Calculations on Rb$_{2}$CaZn$_{2}$S$_{4}$ (C2/m) with r²SCAN yield a lowest optical-branch frequency at the BZ center (negative for an imaginary mode) of 58.61 cm-1.
With PET-MAD-S 1.6 (machine-learned potential), we obtain for InGa$_{5}$AsBi$_{5}$ (P3m1) a lowest optical-branch frequency at the BZ center (negative for an imaginary mode) of 23.35 cm-1.
With GGA-PBEsol, we obtain for Y4Au3Zn (P4/mmm) a lowest optical-branch frequency at the BZ center (negative for an imaginary mode) of 42.83 cm-1.
Calculations on Ti$_{4}$PbSiN$_{2}$ (P2/m) with HISS yield a lowest optical-branch frequency at the BZ center (negative for an imaginary mode) of -44.38 cm-1.
Calculations on Mn2Pd4InAs (R-3m) with MACE-MPA-0 (machine-learned potential) yield a lowest optical-branch frequency at the BZ center (negative for an imaginary mode) of 58.17 cm-1.
With PET-MAD-S 1.6 (machine-learned potential), we obtain for AuCuIn2Sn4 (P3m1) a lowest optical-branch frequency at the BZ center (negative for an imaginary mode) of 37.29 cm-1.
Calculations on VMo3 (Fm-3m) with SG4 yield a lowest optical-branch frequency at the BZ center (negative for an imaginary mode) of 225.8 cm-1, a reflectivity at 589 nm of 61.00 %, a n(589 nm) of 3.970, an optical constant k at λ = 589 nm of 4.002, a n(193 nm) of 0.744 and an optical constant k at λ = 193 nm of 3.077.
With PET-OMat-S (machine-learned potential), we obtain for TaMo$_{2}$CN$_{2}$ (P3m1) a lowest optical-branch frequency at the BZ center (negative for an imaginary mode) of 131.2 cm-1.
Calculations on TlAu$_{2}$PO$_{4}$ (I$\bar{4}$2m) with SevenNet-0 (machine-learned potential) yield a lowest optical-branch frequency at the BZ center (negative for an imaginary mode) of -75.73 cm-1.
With r²SCAN+D3(BJ), we obtain for C4H3BrN2 (P21/c) (at 2 GPa) a lowest optical-branch frequency at the BZ center (negative for an imaginary mode) of 31.59 cm-1.
With PET-OMat-S (machine-learned potential), we obtain for CaPd$_{3}$Ge (Imma) a lowest optical-branch frequency at the BZ center (negative for an imaginary mode) of 42.74 cm-1.
With PET-OMat-S (machine-learned potential), we obtain for PdNi$_{2}$CuIn$_{2}$ (Cmmm) a lowest optical-branch frequency at the BZ center (negative for an imaginary mode) of 70.26 cm-1.
Calculations on Sc$_{5}$In$_{4}$Ge (P4/mmm) with PET-OMAD-S (machine-learned potential) yield a lowest optical-branch frequency at the BZ center (negative for an imaginary mode) of 39.72 cm-1.
With PET-OMat-S (machine-learned potential), we obtain for Cu$_{5}$Al$_{6}$ (Immm) a lowest optical-branch frequency at the BZ center (negative for an imaginary mode) of 59.79 cm-1.
Calculations on C16H30Si2 (P-1) (at 2 GPa) with rVV10 yield a lowest optical-branch frequency at the BZ center (negative for an imaginary mode) of 71.39 cm-1.
Calculations on FeMnCo$_{2}$Pt$_{8}$ (P$\bar{3}$1m) with MACE-MPA-0 (machine-learned potential) yield a lowest optical-branch frequency at the BZ center (negative for an imaginary mode) of 55.66 cm-1.
Calculations on Cs$_{2}$In$_{3}$I$_{2}$Br$_{3}$ (C2/m) with SevenNet-0 (machine-learned potential) (remark: doubtful: it relaxed to a cell whose proportions differ from the given one's by over 8%) yield a lowest optical-branch frequency at the BZ center (negative for an imaginary mode) of -25.48 cm-1.
With PET-OMat-S (machine-learned potential), we obtain for MnAgGa2Te4 (I-42m) a lowest optical-branch frequency at the BZ center (negative for an imaginary mode) of 44.42 cm-1.
Calculations on half-Heusler VCoGe with WC yield a lowest optical-branch frequency at the BZ center (negative for an imaginary mode) of 256.9 cm-1.
Calculations on C$_{18}$H$_{10}$F$_{3}$NO$_{6}$S$_{4}$ (P$\bar{1}$) (pressure: 1 GPa) with rVV10 yield a lowest optical-branch frequency at the BZ center (negative for an imaginary mode) of 20.80 cm-1.
Calculations on Mo$_{3}$Pd (Pm$\bar{3}$n) with HISS yield a lowest optical-branch frequency at the BZ center (negative for an imaginary mode) of 99.36 cm-1.
Calculations on CrHfF$_{6}$ (R$\bar{3}$) with MACE-MPA-0 (machine-learned potential) yield a lowest optical-branch frequency at the BZ center (negative for an imaginary mode) of 18.89 cm-1.
With MACE-MPA-0 (machine-learned potential), we obtain for Y$_{2}$Os$_{2}$CGe$_{2}$ (C2/m) a lowest optical-branch frequency at the BZ center (negative for an imaginary mode) of 72.69 cm-1.
With PET-OMat-S (machine-learned potential), we obtain for Fe$_{3}$Ag$_{5}$CoNi (Pm) a lowest optical-branch frequency at the BZ center (negative for an imaginary mode) of 92.71 cm-1.